{"compound": "As4InPd3Sr2", "space_group": "P-4m2", "method": "DFT (r2SCAN)", "mean atoms-in-molecules (AIM) charge on Sr [e]": 1.44, "mean atoms-in-molecules (AIM) charge on Pd [e]": -0.44, "mean atoms-in-molecules (AIM) charge on In [e]": 0.60, "mean atoms-in-molecules (AIM) charge on As [e]": -0.54}
{"compound": "Cu3Ni2Pt4", "space_group": "C2/m", "method": "DFT (r2SCAN)", "mean atoms-in-molecules (AIM) charge on Ni [e]": 0.42, "mean atoms-in-molecules (AIM) charge on Pt [e]": -0.45, "mean atoms-in-molecules (AIM) charge on Cu [e]": 0.32}
{"compound": "Cr5NaSe8", "space_group": "C2/m", "method": "DFT (r2SCAN)", "mean atoms-in-molecules (AIM) charge on Na [e]": 0.90, "mean atoms-in-molecules (AIM) charge on Cr [e]": 1.25, "mean atoms-in-molecules (AIM) charge on Se [e]": -0.90}
{"compound": "Br3La2O", "space_group": "C2/m", "method": "r²SCAN+rVV10", "mean atoms-in-molecules (AIM) charge on La [e]": 1.82, "mean atoms-in-molecules (AIM) charge on O [e]": -1.39, "mean atoms-in-molecules (AIM) charge on Br [e]": -0.71}
{"compound": "CaAu2Ge", "space_group": "Pnma", "method": "DFT (r2SCAN)", "mean atoms-in-molecules (AIM) charge on Ca [e]": 1.44, "mean atoms-in-molecules (AIM) charge on Au [e]": -0.73, "mean atoms-in-molecules (AIM) charge on Ge [e]": 0.03}
{"compound": "AsGaY2", "space_group": "Cmcm", "method": "DFT (r2SCAN)", "mean atoms-in-molecules (AIM) charge on Y [e]": 1.71, "mean atoms-in-molecules (AIM) charge on Ga [e]": -1.48, "mean atoms-in-molecules (AIM) charge on As [e]": -1.94}
{"compound": "Cl6LiRb2Sb", "space_group": "Fm-3m", "method": "r²SCAN+rVV10", "mean atoms-in-molecules (AIM) charge on Rb [e]": 0.89, "mean atoms-in-molecules (AIM) charge on Li [e]": 0.91, "mean atoms-in-molecules (AIM) charge on Sb [e]": 1.72, "mean atoms-in-molecules (AIM) charge on Cl [e]": -0.74}
{"compound": "TiVCu4In2", "space_group": "P4/mmm", "method": "DFT (r2SCAN)", "mean atoms-in-molecules (AIM) charge on Ti [e]": 1.31, "mean atoms-in-molecules (AIM) charge on V [e]": 0.91, "mean atoms-in-molecules (AIM) charge on Cu [e]": -0.57, "mean atoms-in-molecules (AIM) charge on In [e]": 0.03}
{"compound": "CaIn3Ir", "space_group": "Pnma", "method": "DFT (r2SCAN)", "mean atoms-in-molecules (AIM) charge on Ca [e]": 1.38, "mean atoms-in-molecules (AIM) charge on Ir [e]": -1.50, "mean atoms-in-molecules (AIM) charge on In [e]": 0.04}
{"compound": "YMgNiZn", "space_group": "F-43m", "method": "DFT (r2SCAN)", "mean atoms-in-molecules (AIM) charge on Y [e]": 1.50, "mean atoms-in-molecules (AIM) charge on Mg [e]": 1.51, "mean atoms-in-molecules (AIM) charge on Ni [e]": -1.64, "mean atoms-in-molecules (AIM) charge on Zn [e]": -1.36}
{"compound": "Ca2Cu4Ge3Sn", "space_group": "P-4m2", "method": "DFT (r2SCAN)", "mean atoms-in-molecules (AIM) charge on Ca [e]": 1.41, "mean atoms-in-molecules (AIM) charge on Cu [e]": -0.30, "mean atoms-in-molecules (AIM) charge on Sn [e]": 0.01, "mean atoms-in-molecules (AIM) charge on Ge [e]": -0.54}
{"compound": "MnRh2Ir8", "space_group": "C2/m", "method": "DFT (r2SCAN)", "mean atoms-in-molecules (AIM) charge on Mn [e]": 1.00, "mean atoms-in-molecules (AIM) charge on Rh [e]": 0.11, "mean atoms-in-molecules (AIM) charge on Ir [e]": -0.15}
{"compound": "Mg3Co4Si4", "space_group": "I-43m", "method": "DFT (r2SCAN)", "mean atoms-in-molecules (AIM) charge on Mg [e]": 1.62, "mean atoms-in-molecules (AIM) charge on Co [e]": -1.13, "mean atoms-in-molecules (AIM) charge on Si [e]": -0.09}
{"compound": "RbCd(SO4)2", "space_group": "P-3", "method": "DFT (r2SCAN)", "mean atoms-in-molecules (AIM) charge on Rb [e]": 0.92, "mean atoms-in-molecules (AIM) charge on Cd [e]": 1.53, "mean atoms-in-molecules (AIM) charge on S [e]": 4.08, "mean atoms-in-molecules (AIM) charge on O [e]": -1.33}
{"compound": "Ba2Cu4Ge3Sn", "space_group": "P-4m2", "method": "DFT (r2SCAN)", "mean atoms-in-molecules (AIM) charge on Ba [e]": 1.23, "mean atoms-in-molecules (AIM) charge on Cu [e]": -0.22, "mean atoms-in-molecules (AIM) charge on Sn [e]": -0.05, "mean atoms-in-molecules (AIM) charge on Ge [e]": -0.51}
{"compound": "FeMg2P2Ru", "space_group": "Ibam", "method": "DFT (r2SCAN)", "mean atoms-in-molecules (AIM) charge on Mg [e]": 1.62, "mean atoms-in-molecules (AIM) charge on Fe [e]": 0.09, "mean atoms-in-molecules (AIM) charge on Ru [e]": -0.57, "mean atoms-in-molecules (AIM) charge on P [e]": -1.37}
{"compound": "szomolnokite (FeSO4·H2O)", "space_group": "C2/c", "method": "r²SCAN+U", "mean atoms-in-molecules (AIM) charge on Fe [e]": 1.57, "mean atoms-in-molecules (AIM) charge on H [e]": 0.65, "mean atoms-in-molecules (AIM) charge on S [e]": 4.10, "mean atoms-in-molecules (AIM) charge on O [e]": -1.39}
{"compound": "Ga5PdSr2", "space_group": "Cmcm", "method": "DFT (r2SCAN)", "mean atoms-in-molecules (AIM) charge on Sr [e]": 1.36, "mean atoms-in-molecules (AIM) charge on Pd [e]": -1.04, "mean atoms-in-molecules (AIM) charge on Ga [e]": -0.33}
{"compound": "Mo5Si6V5", "space_group": "Amm2", "method": "DFT (r2SCAN)", "mean atoms-in-molecules (AIM) charge on V [e]": 0.87, "mean atoms-in-molecules (AIM) charge on Mo [e]": 0.29, "mean atoms-in-molecules (AIM) charge on Si [e]": -0.97}
{"compound": "NiPd4Se8", "space_group": "R-3m", "method": "DFT (r2SCAN)", "mean atoms-in-molecules (AIM) charge on Ni [e]": 0.59, "mean atoms-in-molecules (AIM) charge on Pd [e]": 0.33, "mean atoms-in-molecules (AIM) charge on Se [e]": -0.24}
{"compound": "Ca2MgIr4Ga3", "space_group": "P-4m2", "method": "DFT (r2SCAN)", "mean atoms-in-molecules (AIM) charge on Ca [e]": 1.45, "mean atoms-in-molecules (AIM) charge on Mg [e]": 1.55, "mean atoms-in-molecules (AIM) charge on Ir [e]": -1.42, "mean atoms-in-molecules (AIM) charge on Ga [e]": 0.40}
{"compound": "Au3F8", "space_group": "P2_1/c", "method": "r²SCAN+rVV10", "mean atoms-in-molecules (AIM) charge on Au [e]": 1.47, "mean atoms-in-molecules (AIM) charge on F [e]": -0.55}
{"compound": "Mg2Sb", "space_group": "C2/m", "method": "DFT (r2SCAN)", "mean atoms-in-molecules (AIM) charge on Mg [e]": 1.40, "mean atoms-in-molecules (AIM) charge on Sb [e]": -2.81}
{"compound": "HNSr", "space_group": "Pnma", "method": "DFT (r2SCAN)", "mean atoms-in-molecules (AIM) charge on Sr [e]": 1.49, "mean atoms-in-molecules (AIM) charge on N [e]": -1.68, "mean atoms-in-molecules (AIM) charge on H [e]": 0.19}
{"compound": "C7H11NO8Sr", "space_group": "P-1", "method": "r²SCAN+rVV10", "mean atoms-in-molecules (AIM) charge on Sr [e]": 1.71, "mean atoms-in-molecules (AIM) charge on C [e]": 0.65, "mean atoms-in-molecules (AIM) charge on O [e]": -1.28, "mean atoms-in-molecules (AIM) charge on N [e]": -1.33, "mean atoms-in-molecules (AIM) charge on H [e]": 0.48}
{"compound": "AgF6Li2", "space_group": "P4_2/mnm", "method": "DFT (r2SCAN)", "mean atoms-in-molecules (AIM) charge on Li [e]": 0.92, "mean atoms-in-molecules (AIM) charge on Ag [e]": 1.81, "mean atoms-in-molecules (AIM) charge on F [e]": -0.61}
{"compound": "F2Pd", "space_group": "P3_121", "method": "DFT (r2SCAN)", "mean atoms-in-molecules (AIM) charge on Pd [e]": 1.17, "mean atoms-in-molecules (AIM) charge on F [e]": -0.59}
{"compound": "F7PSr", "space_group": "P-1", "method": "DFT (r2SCAN)", "mean atoms-in-molecules (AIM) charge on Sr [e]": 1.77, "mean atoms-in-molecules (AIM) charge on P [e]": 4.01, "mean atoms-in-molecules (AIM) charge on F [e]": -0.82}
{"compound": "F8FeMn2", "space_group": "I-42m", "method": "r²SCAN+U", "mean atoms-in-molecules (AIM) charge on Mn [e]": 1.91, "mean atoms-in-molecules (AIM) charge on Fe [e]": 2.12, "mean atoms-in-molecules (AIM) charge on F [e]": -0.74}
{"compound": "C15H13N5O2", "space_group": "Pc", "method": "r²SCAN+rVV10", "mean atoms-in-molecules (AIM) charge on C [e]": 0.25, "mean atoms-in-molecules (AIM) charge on H [e]": 0.16, "mean atoms-in-molecules (AIM) charge on O [e]": -1.22, "mean atoms-in-molecules (AIM) charge on N [e]": -0.67}
{"compound": "RbY3F10", "space_group": "Fm-3m", "method": "DFT (r2SCAN)", "mean atoms-in-molecules (AIM) charge on Rb [e]": 0.92, "mean atoms-in-molecules (AIM) charge on Y [e]": 2.41, "mean atoms-in-molecules (AIM) charge on F [e]": -0.82}
{"compound": "Mg14SnZn", "space_group": "Amm2", "method": "DFT (r2SCAN)", "mean atoms-in-molecules (AIM) charge on Zn [e]": -1.81, "mean atoms-in-molecules (AIM) charge on Sn [e]": -2.67}